First-principles data

Compound, Case, Theory, Remark, Bader charge of the reacting W atom at the transition state [e], Bader charge of the reacting Hf atom at the transition state [e], Bader charge of the reacting Cl atom at the transition state [e]
clean W(110) surface, "reaction HfCl4 → HfCl3* + Cl* at a full inhibitor layer of 1-octanethiol (bound by OctSH → C8H17S* + ½ H2; 6.1 per nm²), less one molecule per cell,, 1.48 nm² supercell", r2SCAN+rVV10, "the inhibitors move aside, over an unknown barrier", 0.31, 2.03, -0.63